DFT results

Q: What does optB88-vdW//rev-vdW-DF2 give for H₂O adsorbed on the Cu (111) facet (remark: the same calculation in rev-vdW-DF2 missed its lab check)?
A: The ΔE_ads (negative for stable adsorption) is -0.32 eV.

Task: estimate the RPBE + transition-state theory with a kT/h prefactor result for an As dangling-bond centre with one As, one Ga and one In neighbour near the interface of Al₂O₃ and As-terminated In₀.₅Ga₀.₅As(001) (1.3 Å into the In0.5Ga0.5As from interface 1, the upper As-terminated (001) face of In0.5Ga0.5As against Al2O3, total charge 0, reaction: As-H + H2O → As-OH + H2) (remark: one path at one site in one model; an end point may not be fully relaxed; more than one step, with one saddle converged; not checked against measurements).
Answer: log10(kf/s⁻¹) with zero-point energy correction at 125 °C -2.6 and log10(kf/s⁻¹) with zero-point energy correction at 400 °C 4.0

Q: What does DFT (PBEsol) give for interstitial O in a stack of monoclinic HfO2(010) between W(110) electrodes with 5.6 more O per nm² (3.5 Å inside the electrode from interface 1, 9.4×10¹³ per cm²) (remark: one site in one model; includes a wider rearrangement of the stack; not checked against measurements)?
A: The defect formation energy for electrons exchanged with the electrode Fermi level, with respect to O₂ molecules is -0.09 eV.

Q: What does r2SCAN+rVV10 give for substitutional Re on the W site in 2H-WS₂ (space group P6₃/mmc, #194) (remark: this charge state isn't settled)?
A: The d_min(Re–S), q = 0 is 2.37 Å and the Re displacement from the ideal lattice site, charge state 0 is 0.13 Å.

Task: estimate the scalar-relativistic CCSD(T) result for an isolated pair of neutral Cr and La atoms (lowest electronic state found, head-on collision, by centre-of-mass energy) (remark: not checked against measurements; less sure, as one determinant describes the pair poorly).
Answer: distance of closest approach at 3 eV 1.735 Å and distance of closest approach at 10 eV 1.552 Å

Task: estimate the ωB97X-D3(BJ) result for the activated complex in the gas-phase protolytic reaction between MoO₂Cl₂ and HI that yields MoO₂ClI and HCl (singlet path).
Answer: Mo···Cl separation in the bond undergoing cleavage 2.48 Å, Mayer bond index of the breaking Mo···Cl bond 0.66, H···I separation in the bond undergoing cleavage 1.77 Å, Mayer bond index of the breaking H···I bond 0.62, interatomic distance R(Mo-I) of the incipient bond 2.86 Å and BO_Mayer(Mo–I) of the forming bond 0.63

Task: estimate the LAK on r2SCAN geometries result for a Zn atom (bonded to 4 O; 3.72 Å from the defect) at an O vacancy (charge +2; the missing O was bonded to 4 In; nearest metals In at 1.7 Å, In at 2.1 Å, In at 2.3 Å, In at 2.5 Å and Zn at 3.2 Å) in amorphous In-Ga-Zn oxide (In:Ga:Zn = 5:1:6) (remark: such values missed their lab check; a learned potential made the glass; includes a lasting rearrangement of the glass).
Answer: C_Q (e²qQ/h) of ⁶⁷Zn 23.9 MHz

Task: estimate the HSE06 hybrid DFT result for Ca and V co-doped wurtzite AlN (8.33% and 4.17% of cation sites, respectively) (stress-free, one quasi-random Al42Ca4V2N48 cell) (remark: not checked against measurements).
Answer: a-axis lattice parameter 3.166 Å and unit-cell edge c 5.017 Å

Q: What does PBE0-D3(BJ) on r2SCAN+rVV10 geometries give for one CO molecule in Si₄O₅N₂ (amorphous) (at one cell's lowest site, centred 3.04 Å from the nearest atom of the undisturbed glass, closest contact C to O 2.93 Å) (remark: not checked against measurements; a learned potential made the glass; for the intact gas, which may also react with the glass; a lower site may be missing)?
A: The E_sol (vs. free gas, < 0 if bound) is -0.30 eV.

Task: estimate the ωB97M-V/SMD//B3LYP-D4 with no outer waters result for the aqueous conversion of [SnCl5(H2O)]⁻ (octahedral, singlet) to [SnCl5]⁻ (trigonal bipyramidal, singlet) (balanced by liquid water) (remark: not checked against measurements).
Answer: standard ΔG at 25 °C 19.0 kJ mol⁻¹

Q: What does HISS give for N vacancy close to the Si(001)/Si₃N₄ interface (2.1 Å into the amorphous Si3N4 from interface 1, at a site bonded to 3 Si) (remark: one site in one model; the same calculation in HSE06 missed its lab check)?
A: The Fermi energy relative to the Si VBM at which charge states +1 and 0 are equally stable is 0.74 eV.

Task: estimate the RPBE//rev-vdW-DF2 result for the reaction MoO(PhEt)* → MoO* + PhEt* on Mo(321) (PhEt: ethylbenzene) (remark: this method puts whole depositions too far uphill).
Answer: ΔE_rxn (species adsorbed separately) -0.15 eV

Q: What does DFT (PBEsol) give for antipolar Pbca ZrO₂ co-doped with 6.25% Y and 3.12% Ce on the cation sublattice and charge-compensated by 1.56% vacancies on the O sublattice (stress-free, one quasi-random Zr29Y2CeO63 cell) (remark: not checked against measurements)?
A: The relative energy with respect to the ferroelectric Pca2_1 phase is -4.4 meV per formula unit.

Q: What does rev-vdW-DF2//r2SCAN+rVV10 give for the removal of one surface atom as H2O(g) on aminated monoclinic HfO2(001), with 3.8 bridging NH2 and 3.8 bridging OH per nm², after adsorbing 3.8 HCl per nm² (1.05 nm² cell) (remark: not checked against measurements; a rebuilt layer, which a real surface needn't reach; an upper bound; the starting surface has a lower form)?
A: The energy cost of removal at the easiest site found, with any ligands abstracted from the surface is 2.10 eV.

Q: What does ωB97M-V//ωB97X-D3(BJ) give for gaseous Ga(acac)3 (name: tris(acetylacetonato)gallium)?
A: The C 2p contribution to the orbital from which the electron is removed in vertical ionisation is 60 %, the O 2p contribution to the orbital from which the electron is removed in vertical ionisation is 35 % and the RMS radius of the vertically ionized orbital is 1.7 Å.

Task: estimate the r2SCAN on r2SCAN+rVV10 geometries result for an F atom (bonded to C; one of 2 alike) of intact adsorbed CHF3 on pristine (001) facet of C54-type TiSi₂ (coverage 0.64 per nm²) (remark: the thin slab distorts; the surface is metastable, as it has a lower form).
Answer: Q_Bader of F (ground state) -0.67 e, final-state partial charge on F from Bader analysis, including the charge of the core hole 0.02 e and Bader electrons gained by the adsorbate upon core-hole creation (overestimates the charge transfer) 0.36

Q: What does B3LYP-D4/C-PCM give for the third intermediate in the aqueous cleavage of the Si-Ge bond of SiF3-GeH3 (a cluster model of SiGe) by F⁻ (3 further explicit waters, etchant at 1 mol/L, associative path; at this point: with the bond broken and a new group on the center)?
A: The silicon–germanium separation along the bond to the leaving group is 6.088 Å, the Si-O bond length (entering group) is 1.704 Å and the entering group–reaction centre–leaving group bond angle is 3 °.

Task: estimate the CCSD(T)//ωB97X-D3(BJ) result for the CHF₂CH₂CF₂ + F⁺ + 2e⁻ channel in the electron ionization of gas-phase CF₃CH₂CHF₂ (parent molecule: 1,1,1,3,3-pentafluoropropane).
Answer: minimum energy thermochemically required for the reaction at 0 K 22.72 eV

Q: What does RPBE at r2SCAN's lattice give for interstitial C next to interstitial N in diamond cubic Si (space group Fd-3m) (charge -1, Cs symmetry)?
A: The mean N–Si distance over 3 neighbors of the defect N atom in a 64-site cell with one k-point is 1.754 Å and the mean C–Si distance over 3 neighbors of the defect C atom in a 64-site cell with one k-point is 1.790 Å.

Task: estimate the HSE06 hybrid DFT result for boron-doped wurtzite AlN (2.08% of cation sites) (stress-free, one quasi-random Al47BN48 cell) (remark: the same calculation in r2SCAN+rVV10 missed its lab check).
Answer: εxx^∞ (x ⊥ c) 4.15 and electronic contribution-only relative permittivity ε∞,33, 3 ∥ c 4.32

Q: What does transition-state theory on r2SCAN+rVV10 (no better than guessing on published processes) give for the initial uptake of (2,4-dimethylpentadienyl)(ethylcyclopentadienyl)ruthenium after the inhibitor butylphosphonic acid (100 Pa; a layer with a one-molecule gap in each cell wherever it stays) on bare TiN(100) against amorphous SiO₂ terminated by 4.1 OH per nm² (precursor at 10 Pa) (remark: this method missed its lab check on sticking probabilities; first steps on ideal surfaces, not a film's selectivity; one patch of a glass that a learned potential made; the slab has a lower form; this approach missed its lab check on selectivity; uptake on SiO2 is rough; uptake on TiN(100) may be too low)?
A: The decimal log of the ratio of uptake rates on TiN(100) and on SiO₂ at 150 °C is -41.7, the decimal log of the ratio of uptake rates on TiN(100) and on SiO₂ at 250 °C is -33.5 and the decimal log of the ratio of uptake rates on TiN(100) and on SiO₂ at 350 °C is -28.4.

Task: estimate the ωB97M-V//ωB97X-D3(BJ) result for the gas-phase dissociative ionization e⁻ + SiEt(OMe)3 → Si(OMe)3⁺ + C2H5 + 2 e⁻ (remark: not checked against measurements).
Answer: minimum energy thermochemically required for the reaction at 0 K 9.99 eV

Q: What does r2SCAN meta-GGA give for a free-standing (100) nanofilm (thickness 1.17 nm) of NbP (space group I4₁md, #109) (7 atomic layers, 300 K, current along [001]) (remark: not checked against measurements; magnetic here, unlike the bulk, perhaps spuriously; functionals differ widely on its moments)?
A: The conductance per unit width in the ballistic limit is 2.07 G₀/nm, the Sharvin conductance per unit area is 0.137 ×10¹⁵ S/m², the conductance per unit cross section relative to bulk in the ballistic limit is 5.41, the (σ/τ)/(σ/τ)_bulk at equal constant τ is 3.00 and the majority-spin ballistic conductance fraction G_maj/(G_maj + G_min) is 57 %.

Task: estimate the optB88-vdW//r2SCAN+rVV10 result for TiCl4 adsorbed on amorphous TiO2 with 4.1 OH per nm² (1.46 nm² cell) (remark: not checked against measurements; one patch of a glass that a learned potential made; the adsorbed molecule has a nearly broken bond).
Answer: E_ads of the molecule (negative = bound) -1.43 eV